First-principles data

According to GGA-PBEsol, NaAgLi2S2 (P-4m2) (remark: doubtful: it includes the strain energy of another functional's geometry) has an excess enthalpy over a mechanical mixture of F$\bar{4}$3m NaLiS and F$\bar{4}$3m AgLiS of 5.345 meV/atom.